First-principles data

Rb₂ZrBr₅Cl in I4mm, #107 by r²SCAN → excess enthalpy over a mechanical mixture of Fm3̄m Rb₂ZrBr₆ and Fm3̄m Rb₂ZrCl₆ 1.896 meV atom⁻¹